compound & space group & case & method & result \\
\hline
Os4Be2Si3 & R-3m & - & DFT-r2SCAN & density 12.44 g/cm³; energy above competing phases 217 meV/atom; cohesive energy 6.22 eV/atom; states at Fermi level 0.39 per eV per atom \\
Cs2V4O11 & C2/m & no spin & r2SCAN+U & formation energy -2.37 eV per atom \\